DFT-PBE predicts that the P_As⁰ defect (next to 1 Al and 3 In) in monoclinic Al₃In₄P₅As₂ (Cm) (42-atom supercell, elemental reference states) (remark: doubtful: it includes the strain energy of another functional's geometry) has a formation energy E_f of -0.32 eV.
MACE-MPA-0+D3(BJ) (machine-learned potential) predicts that the Mo_W⁰ defect in hexagonal ordered W₀.₅Mo₀.₅Se₂ (P-6m2) (24-atom supercell, elemental reference states) has a formation energy E_f of -0.42 eV.
DFT-PBE predicts that a neutral Tl vacancy in TlI (I4/mmm) (under +1% of biaxial strain in the (001) plane, 32-atom cell, I-rich) (remark: doubtful) has a formation energy E_f of 0.26 eV.
MACE-MPA-0+D3(BJ) (machine-learned potential) predicts that the Zn_Sn⁰ defect (site 2 of 3) in triclinic ZnSn₃O₄ (P-1) (32-atom supercell, elemental reference states) (remark: doubtful: it relaxed to a cell whose proportions differ from the given one's by over 8%) has a formation energy E_f of 0.83 eV.
SevenNet-l3i5+D3(BJ) (machine-learned potential) gives the V_Ga⁰ defect in tetragonal ordered Ga₀.₅Al₀.₅N (P4/mmm) (+0.8% biaxial (001) strain, 32-atom supercell, elemental reference states) a formation energy E_f of 4.30 eV.
DFT (r2SCAN) predicts that a neutral Si-on-Ge antisite in SnGeSiN4 (P21/m) (28-atom cell, from the pure elements) (remark: doubtful: it includes the strain energy of another functional's geometry) has a formation energy E_f of -2.59 eV.
DFT-PBE gives the V_C⁰ defect (site 5 of 8) in triclinic ordered HfTa₁.₅Nb₁.₅C₄ (P1) (32-atom supercell, elemental reference states) a formation energy E_f of 0.91 eV.
MACE-MPA-0 (machine-learned potential) predicts that the Zrᵢ⁰ defect in tetragonal ordered Hf₀.₅Zr₀.₅O₂ (P-4m2) (24-atom supercell, elemental reference states) has a formation energy E_f of 4.85 eV.
DFT-PBE predicts that the Pb_Se⁰ defect in rock-salt lead selenide (Fm-3m) (Pb-rich case, periodic cell with 32 atoms) has a formation energy E_f of 1.50 eV.
SCAN gives a neutral S vacancy (site 2 of 4) in HgZnGa4S8 (P1) (28-atom cell, from the pure elements) (remark: doubtful: it includes the strain energy of another functional's geometry) a formation energy E_f of 3.10 eV.
optB86b-vdW gives the V_Mo⁰ defect in trigonal ordered W₀.₅Mo₀.₅SSe (P3m1) (24-atom supercell, elemental reference states) (remark: doubtful: it includes the strain energy of another functional's geometry) a formation energy E_f of 5.60 eV.
SevenNet-l3i5 (machine-learned potential) predicts that the V_Ga⁰ defect (next to 1 Ga and 3 S) in a sheet of ordered GaSe₀.₅S₀.₅ (36-atom supercell, elemental reference states) has a formation energy E_f of 2.04 eV.